DFT results

* boron nitride (BN) in F$\bar{4}$3m, vacant N site adjacent to substitutional Si on the B site, charge +2, atom: B with 3 N at 1.49 to 1.50 Å, 1.8 Å from the defect: HSE06 ΔSCF on r2SCAN geometries (remark: such values missed their lab check, which had only other elements) B 1s binding energy shift with respect to the pristine bulk 1.56 eV